Calculated properties

interstitial O in amorphous Ga-Zn-O with an Ga/Zn atomic ratio of 1/5, peroxo species when q = 0, r(O–Zn) = 1.93, 2.08 Å and, for the partner atom, r(O′–Zn) = 1.94, 1.98 Å | HISS (remark: a learned potential made the glass; not checked against measurements, and a related check on crystals missed; a single hole may be bound too weakly; one site in one model; includes a lasting rearrangement of the glass; a lower form of another sort isn't counted) | effective correlation energy U -1.59 eV
O vacancy whose neighbors include 2 N in place of 2 O, near the interface of a-Al$_{2}$O$_{3}$ on a-InGaZnO$_{4}$, d$_{int}$ = 0.6 Å (in a-Al$_{2}$O$_{3}$, from interface #1) | HISS (remark: one site in one model; a nearby site is lower; a lower state of another sort isn't counted; the defect moves or rebonds away from this site; includes a wider rearrangement of the stack; the same calculation in HSE06 missed its lab check) | (+4/+1) charge transition level above the VBM of amorphous InGaZnO$_{4}$ 2.21 eV | (+4/0) charge transition level above the VBM of amorphous InGaZnO$_{4}$ 2.26 eV
W/1H-MoS$_{2}$ free-standing monolayer with one S2 double vacancy, both S atoms of a column removed (one W atom) | r²SCAN+rVV10 (remark: not checked against measurements; leaving the opening costs more) | penetration barrier through the sheet from the landing site 2.85 eV
bare W(110), reaction Hf(OtBu)4 → Hf(OtBu)3* + OtBu* (Hf(OtBu)4 = tetrakis(tert-butoxo)hafnium) at a full inhibitor layer of butylphosphonic acid (bound by BuPO3H2 → PC4H10O3* + ½ H2; 5.4 per nm²), less one molecule per cell,, 1.48 nm² cell | rev-vdW-DF2//r²SCAN+rVV10 (remark: not checked against measurements; a surface atom is drawn up, over an unknown barrier; from a constrained structure, not a true saddle; the inhibitors move aside, over an unknown barrier; the reference layer relaxed to a lower form) | energy of the transition state with respect to the separated reactants 10.12 eV | activation barrier from the adsorbed state 10.80 eV | change in transition-state energy due to the inhibitor (inhibited − uninhibited, most favorable site on each) 12.36 eV